First-principles data

Calculations on Ga2Al3As3Sb2 (#44) with r2SCAN+SOC yield a mean electron mass of 0.13 m_e.
With TPSS, we obtain for a two-dimensional (2D) nanosheet of bismuth selenide bromide (#156) (layer number N = 1) a mean electron mass of 0.22 m_e.
Calculations on a sheet of AsSe2 (C2/m) (3 layers) with r2SCAN+D3(BJ) yield a mean electron mass of 0.27 m_e.
Calculations on KCdBiCl6 (P312) with r2SCAN yield a mean electron mass of 1.16 m_e.
With LDA, we obtain for RbBa2TaO5 (#71) (remark: doubtful) a mean electron mass of 1.14 m_e.
With LDA, we obtain for Cd4SeS2Te (Cm) (remark: doubtful: the gap is so narrow that the bands may be inverted) a mean electron mass of 0.06 m_e.
With LAK, we obtain for Ge2TiSiO8 (#47) a mean electron mass of 1.03 m_e.
Calculations on Zn2SnSeS3 (Cm) with SOGGA11 yield a mean electron mass of 0.28 m_e.